DFT results

TaN in P-62m, Ru substituting for Ta (6-fold site), 1 in 18
functional: DFT (PBEsol)
density of states within about 0.4 eV of the Fermi energy: 0.174 states/eV per atom

(11-20) Co1 Ni1 Ru2 surface in R-3m, 6.5-Å-thick slab
functional: DFT (PBEsol)
work function φ: 4.63 eV

In6 La5 Y1 in C2/m, neutral La vacancy (site 1 of 3), 24-site supercell
functional: optPBE-vdW
density of states within about 0.4 eV of the Fermi energy: 0.881 states/eV per atom

S2 Te4 Zr3 in P3m1, Se-for-S substitution (site 1 of 2), with 25% selenium
functional: r2SCAN+D3(BJ)
density of states within about 0.4 eV of the Fermi energy: 0.227 states/eV per atom

(0 0 1) Co1 Cr3 surface in Cmcm, 4.0-Å-thick slab
functional: DFT (PBEsol)
remark: doubtful
E_surf: 3.04 J m⁻²

(0001) Ag1 Al4 Cu2 surface in R-3m, 15.3-Å-thick slab
functional: DFT (PBEsol)
remark: doubtful
density of states within about 0.2 eV of the Fermi energy: 0.312 states/eV per atom

Cr1 F6 Li1 Sr1 in P312
functional: RS-DDH
calculated largest spacing between adjacent energy levels near the Fermi level: 8.880 eV
calculated ε(lowest unoccupied) − ε(highest occupied): 8.880 eV
max. atomic spin moment m_s: 2.865 Bohr magnetons

Hf3SiN in Cmcm, (110) surface, 9.6 Å film
functional: optB88-vdW
remark: doubtful: it includes the strain energy of another functional's geometry
E_surf: 2.51 J m⁻²

M-type LuTaO4, Fe-for-Ta substitution, 1-in-4 replacement
functional: DFT (PBEsol)
ΔE_sub: 7.40 eV

cubic Rb2PdI6, K-for-Rb substitution, 1-in-8 replacement
functional: DFT-LDA
ΔE_sub: 0.25 eV

Ga1 Mn1 Rh6 in Pmmm, In-for-Ga substitution, 1-in-4 replacement
functional: PET-OMat-S (machine-learned potential)
ΔE_sub: 0.80 eV

(1 0 0) Al2 As1 B1 P2 surface in I-4m2, 7.3-Å-thick slab
functional: DFT (PBEsol)
conduction band minimum below the vacuum level: 4.79 eV

Ag3 Mg1 Zn3, (0001)-oriented film, approximately 9 Å thick, indexed in the ordered unit cell, with Hg on the outermost Ag sites
functional: r2SCAN meta-GGA
density of states within about 0.2 eV of the Fermi energy: 0.317 states/eV per atom

As1 Mg1 Ru1 in P-62m
functional: DFT-LDA
density of states within about 0.2 eV of the Fermi energy: 0.409 states/eV per atom

LaYBi in P4/nmm, (100) surface, 6.9 Å film
functional: r2SCAN+SOC
remark: doubtful: it includes the strain energy of another functional's geometry
E_surf: 0.95 J m⁻²

Ba2 In1 O6 Re1 in Fm-3m, Zn-for-In substitution, 1-in-4 replacement
functional: r2SCAN meta-GGA
density of states within about 0.4 eV of the Fermi energy: 0.313 states/eV per atom
DOS spin polarization near E_F: 99.77 %
cell spin magnetic moment: 7 Bohr magnetons
max. atomic spin moment m_s: 0.968 Bohr magnetons

Al4 Ca5 in C2/m, Sn-for-Al substitution (next to 1 Al), 1-in-16 replacement
functional: DFT (PBEsol)
ΔE_sub: -1.34 eV

Ga1 Mg1 Pt2 in Fmmm
functional: DFT-LDA
density of states within about 0.4 eV of the Fermi energy: 0.252 states/eV per atom

Fe2AlB2 in P4/mbm, (101) surface, 8.8 Å film
functional: HISS
remark: doubtful
work function φ: 4.49 eV

(1 0 0) As1 Ba1 Bi1 Ca1 Cd1 surface in Cmc21, 6.8-Å-thick slab
functional: r2SCAN meta-GGA
average nearest-neighbour interatomic distance: 2.911 Å
z_max − z_min of the slab's atomic positions: 5.648 Å
shortest nearest-neighbor distance: 2.606 Å

Mg7Sb in P-6m2, neutral Mg vacancy (site 1 of 3), 48-atom cell
functional: r2SCAN+D3(BJ)
remark: doubtful
density of states within about 0.4 eV of the Fermi energy: 0.393 states/eV per atom

YZrAs in P4/nmm, (100) surface, 10.2 Å film
functional: HSE06 hybrid DFT
calculated bandgap: 0.00 eV

MnFe2Ni3 in P4/mmm, (101) surface, 9.5 Å film
functional: MEAM (force field)
E_surf: 2.03 J m⁻²

Pd2CuSn in P4/mmm, neutral Cu vacancy, 32-atom cell
functional: r2SCAN meta-GGA
density of states within about 0.4 eV of the Fermi energy: 0.451 states/eV per atom